First-principles data

1. polar orthorhombic (Pca21) Hf0.5Zr0.5O2 with Mg on 3.12% of the cation sites and compensating vacancies on 1.56% of the O sites, (001) film at -3% biaxial strain, one quasi-random Zr16Hf15MgO63 cell, uniform polarization reversal with oxygen crossing the cation planes, through Pbcm: DFT-LDA (remark: the same calculation in r2SCAN+rVV10 missed its lab check; real films switch at far lower fields) Ec,int from the path's maximum slope, forward direction 18.8 MV/cm, Ec (intrinsic, max. path slope, backward) 18.4 MV/cm
2. wurtzite ZnO alloyed with Ca at 25% of the cation sites, stress-free, single Zn36Ca12O48 special quasirandom structure, collective polarization reversal through the hexagonal-BN-like intermediate: r2SCAN meta-GGA (remark: the same calculation in r2SCAN+rVV10 missed its lab check; real films switch at far lower fields) Ec,int from the path's maximum slope, forward direction 13.2 MV/cm, Ec (intrinsic, max. path slope, backward) 11.7 MV/cm
3. polar orthorhombic Hf0.5Zr0.5O2 with Ti substituting for 6.25% of the cations, uniform cation-plane-crossing switching path through Pbcm (oxygen crosses), (001) film, ε_biax = -2%, one quasirandom Hf15Zr15Ti2O64 cell: r2SCAN+rVV10 (remark: this method missed its lab check; real films switch at far lower fields) Ec,int from the path's maximum slope, forward direction 16.4 MV/cm, Ec (intrinsic, max. path slope, backward) 15.4 MV/cm
4. polar orthorhombic (Pca21) HfO2 with uncompensated vacancies on 1.56% of the O sites, (111) film at 0% biaxial strain, Hf32O63 cell, uniform polarization reversal through the tetragonal structure: DFT-LDA (remark: the same calculation in r2SCAN+rVV10 missed its lab check; real films switch at far lower fields) Ec,int from the path's maximum slope, forward direction 19.3 MV/cm, Ec (intrinsic, max. path slope, backward) 19.9 MV/cm
5. Sc-substituted polar orthorhombic HfO2 with Sc on 6.25% of cation sites, having compensating vacancies on 1.56% and uncompensated vacancies on 1.56% of its O sites, no applied stress, Hf30Sc2O62 quasirandom supercell (one configuration), homogeneous reversal via polar-spacer layer interchange: r2SCAN meta-GGA (remark: the same calculation in r2SCAN+rVV10 missed its lab check; another path to the same state is lower; real films switch at far lower fields) Ec,int from the path's maximum slope, forward direction 14.7 MV/cm, Ec (intrinsic, max. path slope, backward) 12.2 MV/cm
6. polar orthorhombic (Pca21) HfO2 with Sr on 3.12% of the cation sites and compensating vacancies on 1.56% of the O sites, uniform cation-plane-crossing switching path through Pbcm (oxygen crosses), (001) film, ε_biax = -1%, one quasirandom Hf31SrO63 cell: DFT (PBEsol) (remark: the same calculation in r2SCAN+rVV10 missed its lab check; real films switch at far lower fields) Ec,int from the path's maximum slope, forward direction 21.0 MV/cm, Ec (intrinsic, max. path slope, backward) 20.2 MV/cm
7. ZrO2 (polar orthorhombic, Pca2_1) co-doped with Ga on 3.12% and Sc on 3.12% of cation sites, with charge-compensating vacancies on 1.56% of the O sublattice, no applied stress, Zr30GaScO63 quasirandom supercell (one configuration), homogeneous reversal via polar-spacer layer interchange: DFT-LDA (remark: the same calculation in r2SCAN+rVV10 missed its lab check; real films switch at far lower fields) Ec,int from the path's maximum slope, forward direction 9.1 MV/cm, Ec (intrinsic, max. path slope, backward) 6.4 MV/cm
8. polar o-HfO2 co-doped on the cation sublattice with Gd (12.5%) and Ta (12.5%), no applied stress, Hf24Gd4Ta4O64 quasirandom supercell (one configuration), homogeneous reversal via polar-spacer layer interchange: DFT (PBEsol) (remark: the same calculation in r2SCAN+rVV10 missed its lab check; another path to the same state is lower; real films switch at far lower fields) Ec,int from the path's maximum slope, forward direction 11.2 MV/cm, Ec (intrinsic, max. path slope, backward) 11.8 MV/cm
9. Y- and F-doped o-HfO2 (Pca2₁), Y on 12.5% of cation sites and F on 6.25% of anion sites, no applied stress, Hf28Y4O60F4 quasirandom supercell (one configuration), homogeneous reversal via polar-spacer layer interchange: r2SCAN meta-GGA (remark: the same calculation in r2SCAN+rVV10 missed its lab check; another path to the same state is lower; real films switch at far lower fields) Ec,int from the path's maximum slope, forward direction 17.0 MV/cm, Ec (intrinsic, max. path slope, backward) 13.6 MV/cm
10. polar orthorhombic (Pca21) HfO2 with Sc on 12.5% of the cation sites and compensating vacancies on 3.12% of the O sites, fully relaxed, one Hf28Sc4O62 SQS, uniform shift-across (SA) switching path through Pbcm, O passing through the cation planes: r2SCAN+rVV10 (remark: this method missed its lab check; real films switch at far lower fields) Ec,int from the path's maximum slope, forward direction 16.6 MV/cm, Ec (intrinsic, max. path slope, backward) 16.7 MV/cm
11. polar orthorhombic (Pca21) Hf0.5Zr0.5O2 with Ca on 3.12% of the cation sites and compensating vacancies on 1.56% of the O sites, (111) layer under equibiaxial strain of -3%, one Zr16Hf15CaO63 special quasi-random cell, domain-wall-free polarization reversal through the tetragonal phase: r2SCAN+rVV10 (remark: this method missed its lab check; real films switch at far lower fields) Ec,int from the path's maximum slope, forward direction 9.0 MV/cm, Ec (intrinsic, max. path slope, backward) 7.2 MV/cm
12. wurtzite AlN with Sc on 33.3% of the cation sites, with the dopants filling whole columns along c, stress-free, Al32Sc16N48 cell, uniform polarization reversal through the layered hexagonal structure: DFT-LDA (remark: the same calculation in r2SCAN+rVV10 missed its lab check; real films switch at far lower fields) Ec,int from the path's maximum slope, forward direction 11.5 MV/cm, Ec (intrinsic, max. path slope, backward) 11.5 MV/cm
13. polar orthorhombic (Pca21) HfO2, (001) film, biaxial strain ε = 0%, uniform switching, spacer layer becoming polar and polar layer becoming spacer: DFT-LDA (remark: the same calculation in r2SCAN+rVV10 missed its lab check; real films switch at far lower fields) Ec,int from the path's maximum slope, forward direction 19.3 MV/cm, Ec (intrinsic, max. path slope, backward) 19.3 MV/cm
14. polar o-Hf0.5Zr0.5O2 co-doped on the cation sublattice with In (12.5%) and Nb (12.5%), fully relaxed, one Hf12Zr12In4Nb4O64 SQS, uniform shift-across (SA) switching path through Pbcm, O passing through the cation planes: DFT-LDA (remark: the same calculation in r2SCAN+rVV10 missed its lab check; real films switch at far lower fields) Ec,int from the path's maximum slope, forward direction 16.5 MV/cm, Ec (intrinsic, max. path slope, backward) 15.2 MV/cm
15. polar orthorhombic (Pca21) ZrO2 with Gd on 6.25% of the cation sites and compensating vacancies on 1.56% of the O sites, (111) layer under equibiaxial strain of 0%, one Zr30Gd2O63 special quasi-random cell, domain-wall-free polarization reversal through the tetragonal phase: DFT-LDA (remark: the same calculation in r2SCAN+rVV10 missed its lab check; real films switch at far lower fields) Ec,int from the path's maximum slope, forward direction 9.5 MV/cm, Ec (intrinsic, max. path slope, backward) 7.5 MV/cm
16. Sc- and F-doped o-ZrO2 (Pca2₁), Sc on 6.25% of cation sites and F on 3.12% of anion sites, no applied stress, Zr30Sc2O62F2 quasirandom supercell (one configuration), homogeneous reversal via polar-spacer layer interchange: r2SCAN+rVV10 (remark: this method missed its lab check; another path to the same state is lower; real films switch at far lower fields) Ec,int from the path's maximum slope, forward direction 17.5 MV/cm, Ec (intrinsic, max. path slope, backward) 10.5 MV/cm
17. polar orthorhombic (Pca21) HfO2 with Pb on 6.25% of the cation sites and compensating vacancies on 3.12% of the O sites, no applied stress, Hf30Pb2O62 quasirandom supercell (one configuration), homogeneous reversal via polar-spacer layer interchange: DFT (PBEsol) (remark: the same calculation in r2SCAN+rVV10 missed its lab check; real films switch at far lower fields) Ec,int from the path's maximum slope, forward direction 12.2 MV/cm, Ec (intrinsic, max. path slope, backward) 5.3 MV/cm
18. polar orthorhombic (Pca21) ZrO2 with Ti on 6.25% of the cation sites, (111) film at -1% biaxial strain, one quasi-random Zr30Ti2O64 cell, uniform polarization reversal through the tetragonal structure: DFT (PBEsol) (remark: the same calculation in r2SCAN+rVV10 missed its lab check; real films switch at far lower fields) Ec,int from the path's maximum slope, forward direction 9.5 MV/cm, Ec (intrinsic, max. path slope, backward) 9.3 MV/cm
19. Ge-substituted wurtzite Al0.67Sc0.33N (cation-site fraction 12.5%) with compensating cation vacancies (cation-site fraction 4.17%), stress-free, single Al24Sc16Ge6N48 special quasirandom structure, collective polarization reversal through the hexagonal-BN-like intermediate: r2SCAN+rVV10 (remark: this method missed its lab check; real films switch at far lower fields) Ec,int from the path's maximum slope, forward direction 15.2 MV/cm, Ec (intrinsic, max. path slope, backward) 15.4 MV/cm
20. polar orthorhombic (Pca21) Hf0.5Zr0.5O2 with Y on 6.25% of the cation sites and compensating vacancies on 1.56% of the O sites, (111) layer under equibiaxial strain of -2%, one Hf15Zr15Y2O63 special quasi-random cell, domain-wall-free polarization reversal through the tetragonal phase: r2SCAN meta-GGA (remark: the same calculation in r2SCAN+rVV10 missed its lab check; real films switch at far lower fields) Ec,int from the path's maximum slope, forward direction 8.1 MV/cm, Ec (intrinsic, max. path slope, backward) 7.0 MV/cm
21. polar o-HfO2 co-doped on the cation sublattice with In (6.25%) and Ta (6.25%), fully relaxed, one Hf28In2Ta2O64 SQS, uniform shift-across (SA) switching path through Pbcm, O passing through the cation planes: DFT-LDA (remark: the same calculation in r2SCAN+rVV10 missed its lab check; real films switch at far lower fields) Ec,int from the path's maximum slope, forward direction 18.0 MV/cm, Ec (intrinsic, max. path slope, backward) 17.9 MV/cm
22. w-Al0.75Sc0.25N with Zn at 6.25% of the metal sites and charge-balancing vacancies at 2.08% of the N sites, stress-free, single Al33Sc12Zn3N47 special quasirandom structure, collective polarization reversal through the hexagonal-BN-like intermediate: DFT-LDA (remark: the same calculation in r2SCAN+rVV10 missed its lab check; real films switch at far lower fields) Ec,int from the path's maximum slope, forward direction 12.9 MV/cm, Ec (intrinsic, max. path slope, backward) 12.2 MV/cm
23. polar orthorhombic (Pca21) Hf0.5Zr0.5O2 with V on 12.5% of the cation sites and N on 6.25% of the anion sites, stress-free, one quasi-random Hf14Zr14V4O60N4 cell, uniform polarization reversal through the tetragonal structure: DFT (PBEsol) (remark: the same calculation in r2SCAN+rVV10 missed its lab check; the tetragonal structure is distorted; real films switch at far lower fields) Ec,int from the path's maximum slope, forward direction 29.5 MV/cm, Ec (intrinsic, max. path slope, backward) 19.5 MV/cm
24. wurtzite GaN with Y on 33.3% of the cation sites, (0001) film at -3% biaxial strain, one quasi-random Ga32Y16N48 cell, uniform polarization reversal through the layered hexagonal structure: r2SCAN+rVV10 (remark: this method missed its lab check; real films switch at far lower fields) Ec,int from the path's maximum slope, forward direction 39.8 MV/cm, Ec (intrinsic, max. path slope, backward) 40.6 MV/cm
25. wurtzite GaN alloyed with La at 8.33% of the cation sites, (0001) layer under equibiaxial strain of 0%, one Ga44La4N48 special quasi-random cell, domain-wall-free polarity inversion through the h-BN-like layered structure: r2SCAN meta-GGA (remark: the same calculation in r2SCAN+rVV10 missed its lab check; real films switch at far lower fields) Ec,int from the path's maximum slope, forward direction 41.5 MV/cm, Ec (intrinsic, max. path slope, backward) 40.1 MV/cm
26. polar orthorhombic (Pca21) Hf0.5Zr0.5O2, fully relaxed, one Hf16Zr16O64 SQS, uniform shift-across (SA) switching path through Pbcm, O passing through the cation planes: DFT-LDA (remark: the same calculation in r2SCAN+rVV10 missed its lab check; real films switch at far lower fields) Ec,int from the path's maximum slope, forward direction 16.1 MV/cm, Ec (intrinsic, max. path slope, backward) 16.1 MV/cm
27. polar orthorhombic Hf0.5Zr0.5O2 with Ce substituting for 6.25% of the cations, (001) layer under equibiaxial strain of +1%, one Hf15Zr15Ce2O64 special quasi-random cell, domain-wall-free polarization reversal through the tetragonal phase: DFT (PBEsol) (remark: the same calculation in r2SCAN+rVV10 missed its lab check; the tetragonal structure is no minimum here, so the path may pass by others; real films switch at far lower fields) Ec,int from the path's maximum slope, forward direction 11.2 MV/cm, Ec (intrinsic, max. path slope, backward) 11.1 MV/cm
28. polar orthorhombic (Pca21) Hf0.5Zr0.5O2 with Dy on 6.25% of the cation sites and compensating vacancies on 1.56% of the O sites, stress-free, one quasi-random Hf15Zr15Dy2O63 cell, uniform polarization reversal through the tetragonal structure: r2SCAN meta-GGA (remark: the same calculation in r2SCAN+rVV10 missed its lab check; real films switch at far lower fields) Ec,int from the path's maximum slope, forward direction 11.4 MV/cm, Ec (intrinsic, max. path slope, backward) 8.3 MV/cm
29. polar o-HfO2 co-doped on the cation sublattice with Al (6.25%) and Ta (6.25%), no applied stress, Hf28Al2Ta2O64 quasirandom supercell (one configuration), homogeneous reversal via polar-spacer layer interchange: DFT (PBEsol) (remark: the same calculation in r2SCAN+rVV10 missed its lab check; real films switch at far lower fields) Ec,int from the path's maximum slope, forward direction 12.1 MV/cm, Ec (intrinsic, max. path slope, backward) 11.6 MV/cm
30. wurtzite AlN with Y on 4.17% of the cation sites, stress-free, one quasi-random Al46Y2N48 cell, uniform polarization reversal through the layered hexagonal structure: r2SCAN meta-GGA (remark: the same calculation in r2SCAN+rVV10 missed its lab check; real films switch at far lower fields) Ec,int from the path's maximum slope, forward direction 31.1 MV/cm, Ec (intrinsic, max. path slope, backward) 31.0 MV/cm
31. orthorhombic (oIII, Pca2_1) Hf0.75Zr0.25O2 with 4.69% of its oxygen sites left vacant without charge compensation, unstressed, one Hf24Zr8O61 SQS, uniform polarization inversion, polar → tetragonal → reversed polar: DFT (PBEsol) (remark: the same calculation in r2SCAN+rVV10 missed its lab check; real films switch at far lower fields) Ec,int from the path's maximum slope, forward direction 13.2 MV/cm, Ec (intrinsic, max. path slope, backward) 13.9 MV/cm
32. Mg-doped wurtzite ZnO with Mg on 50% of cation sites, confined to alternate (0001) planes, stress: 0, cell: Zn24Mg24O48, polarization switching: homogeneous, path: via layered hexagonal: r2SCAN meta-GGA (remark: the same calculation in r2SCAN+rVV10 missed its lab check; real films switch at far lower fields) Ec,int from the path's maximum slope, forward direction 11.2 MV/cm, Ec (intrinsic, max. path slope, backward) 11.2 MV/cm